Simulation summary

1. AlBC in P-6m2: PBEsol density of states within about 0.2 eV of the Fermi level 0.183 states/eV per atom, mean Fermi velocity 10.10 10⁵ m/s
2. ordered CdS0.8Te0.2 in R3m, +0.75% uniaxial strain along [0001]: PBEsol volume 26.6 Å³ per atom
3. ordered CsGeCl1.5Br1.5 in Cm: r2SCAN+D3(BJ) (remark: doubtful: it includes the strain energy of another functional's geometry) formation energy -1.50 eV per atom
4. InAlPAs in P3m1, -0.5% biaxial strain in the (0001) plane: r2SCAN calculated band gap 1.77 eV
5. SbBa3 in Fm-3m: SCAN density of states within about 0.2 eV of the Fermi level 1.409 states/eV per atom, mean Fermi velocity 3.572 10⁵ m/s
6. TaCrN2 in P-6m2, on the lattice of TaVN2: PBEsol density of states within about 0.2 eV of the Fermi level 0.604 states/eV per atom, mean Fermi velocity 2.096 10⁵ m/s, spin polarisation near the Fermi level 63.97 %, largest spin moment on one atom 0.695 μB
7. BaSrCrBiSe6 in F-43m: PBE magnetic moment 0.25 μB per atom
8. ordered Ga0.5In0.5N in P4/nmm: PBEsol (remark: doubtful: it includes the strain energy of another functional's geometry) formation energy 0.05 eV per atom